Calculated properties

amorphous In-Ga-Zn oxide (In:Ga:Zn = 10:1:1), In atom (bonded to 6 O at 2.09 to 2.31 Å), defect-free, quenched sample 1 / r2SCAN with semicore states (remark: such values missed their lab check, which had only other elements; a learned potential made the glass; the sign means little, as η is near 1) / ¹¹⁵In NQCC (C_Q): 66 MHz
bixbyite In2O3 in Ia-3, N on O's site next to Si on In's site, charge +3, spin 1/2, on the In site with 6 O at a mean 2.19 Å, about C1 symmetry, nucleus: In with 5 O at 2.12 to 2.15 Å, 3.0 Å from the atom with the most spin / r2SCAN on HSE06 geometries / NQCC of ¹¹⁵In: 232 MHz / spin density integrated over the atom's Voronoi cell: 0.000 electrons
zinc-blende AlAs in F-43m, Mg on Al's site, charge -1, no free-carrier scattering, 1e20 defects/cm³ / HSE06 (partly with r2SCAN force constants) + T-matrix and Boltzmann transport (remark: the same calculation in r2SCAN missed its lab check on dopants that give free carriers; the defect's scattering is probably a little low) / mean defect-induced phonon scattering rate at 0.5 THz: 0.0091 ns⁻¹ / mean defect-induced phonon scattering rate at 1 THz: 0.16 ns⁻¹ / mean defect-induced phonon scattering rate at 1.5 THz: 1.1 ns⁻¹ / mean defect-induced phonon scattering rate at 2 THz: 9.8 ns⁻¹ / mean defect-induced phonon scattering rate at 3 THz: 57 ns⁻¹ / mean defect-induced phonon scattering rate at 4 THz: 32 ns⁻¹
reaction cyclo[CH(SiH3)CHCHCHCH]* → cyclo[CH(SiH2)CHCHCHCH]* + H* on Si-terminated TiSi(210) (axes b < c < a) / harmonic transition-state theory on rev-vdW-DF2 (remark: this method missed its lab check on barriers) / decadic logarithm of the forward rate coefficient in s⁻¹ at 200 °C: 12.2 / decadic logarithm of the forward rate coefficient in s⁻¹ at 300 °C: 12.3 / decadic logarithm of the forward rate coefficient in s⁻¹ at 400 °C: 12.5 / log10 of the reverse rate coefficient in s⁻¹ per surface site at 300 °C, for unit coverages of the reacting species: 11.6 / log10 of the reactive sticking probability at 300 °C: 0.0
an N vacancy near the interface of pseudomorphic Al0.5Ga0.5N on GaN(0001), 1.0 Å into the Al0.5Ga0.5N from interface 1, the Ga face, (0001), of GaN against Al0.5Ga0.5N, at a site bonded to 1 Al + 3 Ga / r²SCAN (remark: one site in one model; one charge is only metastable; the same calculation in HSE06 missed its lab check) / Fermi level position above the GaN VBM where the stable charge state changes between +3 and +2: -0.09 eV / Fermi level position above the GaN VBM where the stable charge state changes between +3 and +1: -0.09 eV / Fermi level position above the GaN VBM where the stable charge state changes between +2 and +1: -0.09 eV / Fermi level position above the GaN VBM where the stable charge state changes between +1 and 0: 2.50 eV / Fermi level position above the GaN VBM where the stable charge state changes between 0 and -1: 2.75 eV
structurally amorphous LuSi, melt-quenched, atoms at rest / LDA + Kubo-Greenwood on PBEsol geometries (remark: the same calculation in r2SCAN missed its lab check on glasses; a learned potential made the glass) / ρ0: 241 micro-ohm cm
gaseous PH2(OiPr), name: isopropoxyphosphine / binary-encounter-Bethe (BEB) theory on Hartree-Fock orbitals with an ωB97M-V threshold (remark: not checked against measurements) / ⟨σ_ion v⟩ for Maxwellian electrons at kT_e = 2 eV: 2.5e-16 m³/s / ⟨σ_ion v⟩ for Maxwellian electrons at kT_e = 3 eV: 2.2e-15 m³/s / ⟨σ_ion v⟩ for Maxwellian electrons at kT_e = 5 eV: 1.5e-14 m³/s / ⟨σ_ion v⟩ for Maxwellian electrons at kT_e = 10 eV: 8.4e-14 m³/s
freestanding ZnO thin film with (0001) orientation and 6 cation layers derived from the wurtzite structure (P63mc), 2×2 cell, with 2 × (NH2⁻ added on the positive face and H⁺ added on the negative face) per 36 Å² cell / r2SCAN+rVV10 (remark: not checked against measurements) / deviation of the cation interplanar spacing d_1,2 from its bulk value (planes indexed from the surface with positive polarization charge): 1.0 % / deviation of the cation interplanar spacing d_2,3 from its bulk value (planes indexed from the surface with positive polarization charge): 0.0 % / deviation of the cation interplanar spacing d_3,4 from its bulk value (planes indexed from the surface with positive polarization charge): 0.3 % / deviation of the cation interplanar spacing d_4,5 from its bulk value (planes indexed from the surface with positive polarization charge): 0.3 % / deviation of the cation interplanar spacing d_5,6 from its bulk value (planes indexed from the surface with positive polarization charge): 0.5 %
amorphous InGaZnO₄ quenched at 270 K/ps, O atom (bonded to 2 In and 1 Ga; 2.72 Å from the defect) at an O vacancy holding one H (charge +1; as H on metal; the missing O was bonded to 1 In and 3 Zn; nearest metals Zn at 1.9 Å, Zn at 2.3 Å, In at 2.6 Å, Zn at 2.9 Å and Ga at 3.2 Å) / r²SCAN (remark: such values missed their lab check; a learned potential made the glass; includes a lasting rearrangement of the glass) / ¹⁷O C_Q: 5.39 MHz / quadrupolar asymmetry parameter ηQ: 0.18
Ni(CH₂CHCH₂)(ads) → Ni(CH₂CHCH)(ads) + H(ads) on Si-terminated NiSi₂(111) / harmonic transition-state theory on rev-vdW-DF2 (remark: this method missed its lab check on barriers; the barrier may be too low, as DFT didn't follow the whole path) / decadic logarithm of the forward rate coefficient in s⁻¹ at 200 °C: -5.7 / decadic logarithm of the forward rate coefficient in s⁻¹ at 300 °C: -2.4 / decadic logarithm of the forward rate coefficient in s⁻¹ at 400 °C: -0.1 / log10 of the reverse rate coefficient in s⁻¹ per surface site at 300 °C, for unit coverages of the reacting species: 4.9
wz-AlN with a cation-site In concentration of 16.7%, (0001) film at +1% biaxial strain, one quasi-random Al40In8N48 cell, single domain / r2SCAN+rVV10 (remark: not checked against measurements) / piezoelectric constant e33: 1.55 C m⁻² / piezoelectric constant e31: -0.54 C m⁻² / piezoelectric constant e15: -0.29 C m⁻² / effective e31 of a clamped film: -1.02 C m⁻²
low quartz (silica), interstitial C atom (Cᵢ), charge +1, spin 1/2, about C1 symmetry, nucleus: O with 2 Si at 1.58 to 1.63 Å, 3.67 Å from the atom with the most spin / r2SCAN on HSE06 geometries (remark: a lower, rearranged state exists; in a test radical the isotropic part was over 25% off the all-electron value) / isotropic ¹⁷O hyperfine constant A_iso: -14.6 MHz / anisotropic ¹⁷O hyperfine coupling constant b (A∥ = a + 2b): -3.59 MHz